Calculated properties

Calculations on the recoil ejection of Mo from the surface of molybdenum (110) (clean starting surface, added nitrogen coverage 1.2 nm⁻²) (outward kick perpendicular to the surface on the Mo atom (10 Mo-Mo plus 1 Mo-N surface bonds, 1.10 Å below the top atom), 0.84 nm² supercell at 0 K, one trajectory after 9.643 eV recoil) with r2SCAN molecular dynamics yield a restoring force on Mo at 109.72 fs of 1.98 eV/Å, a restoring force on Mo at 137.79 fs of 1.33 eV/Å, a restoring force on Mo at 177.09 fs of 0.55 eV/Å and a restoring force on Mo at 233.23 fs of 0.14 eV/Å.